Task: estimate the DFT-r2SCAN result for lanthanum scandium sulfide (LaSc2S4) in #62.
Answer: ratio of the second-largest to the largest principal plasma energy 0.33, solar absorptance of a flat surface 74 %, visible light transmittance of a film 10 nm thick 81 %, plasmonic quality factor −ε_1/ε_2 at 633 nm 0.00, 633 nm reflectivity 16 % and difference in reflectivity between polarization directions at a wavelength of 633 nm 4 points

Q: What does DFT-r2SCAN give for intermetallic Fe2Co3Al in #164?
A: The ratio of the second-largest to the largest principal plasma energy is 1, the solar absorptance of a flat surface is 41 %, the visible light transmittance of a film 10 nm thick is 20 %, the plasmonic quality factor −ε_1/ε_2 at 300 nm is 0.66, the 300 nm reflectivity is 57 % and the difference in reflectivity between polarization directions at a wavelength of 300 nm is 0 points.

Q: What does DFT-r2SCAN give for intermetallic Cr5Ga in #65 (remark: only rough, in a semimetal)?
A: The ratio of the second-largest to the largest principal plasma energy is 0.48.

Q: What does DFT-r2SCAN give for Sc2Co3Si5 in C2/c?
A: The ratio of the second-largest to the largest principal plasma energy is 0.96, the solar absorptance of a flat surface is 50 %, the visible light transmittance of a film 200 nm thick is 0.00 %, the plasmonic quality factor −ε_1/ε_2 at 555 nm is 0.00, the 555 nm reflectivity is 47 % and the difference in reflectivity between polarization directions at a wavelength of 555 nm is 7 points.

Q: What does DFT-r2SCAN give for Pd5Te7 in C2/m?
A: The ratio of the second-largest to the largest principal plasma energy is 0.96, the solar absorptance of a flat surface is 31 %, the visible light transmittance of a film 10 nm thick is 26 %, the plasmonic quality factor −ε_1/ε_2 at 532 nm is 0.79, the 532 nm reflectivity is 67 % and the difference in reflectivity between polarization directions at a wavelength of 532 nm is 1 points.

Q: What does DFT-r2SCAN give for praseodymium zinc germanide (Pr2Zn3Ge6) in #63?
A: The ratio of the second-largest to the largest principal plasma energy is 0.95, the solar absorptance of a flat surface is 44 %, the visible light transmittance of a film 10 nm thick is 16 %, the plasmonic quality factor −ε_1/ε_2 at 633 nm is 0.00, the 633 nm reflectivity is 54 % and the difference in reflectivity between polarization directions at a wavelength of 633 nm is 7 points.

Q: What does DFT-r2SCAN give for intermetallic TbCuAl in #189?
A: The ratio of the second-largest to the largest principal plasma energy is 0.75, the solar absorptance of a flat surface is 43 %, the visible light transmittance of a film 200 nm thick is 0.00 %, the plasmonic quality factor −ε_1/ε_2 at 555 nm is 0.03, the 555 nm reflectivity is 53 % and the difference in reflectivity between polarization directions at a wavelength of 555 nm is 1 points.

Task: estimate the DFT-r2SCAN result for intermetallic Sr3Al8 in #71.
Answer: ratio of the second-largest to the largest principal plasma energy 0.84, solar absorptance of a flat surface 43 %, visible light transmittance of a film 10 nm thick 19 %, plasmonic quality factor −ε_1/ε_2 at 633 nm 0.00, 633 nm reflectivity 54 % and difference in reflectivity between polarization directions at a wavelength of 633 nm 5 points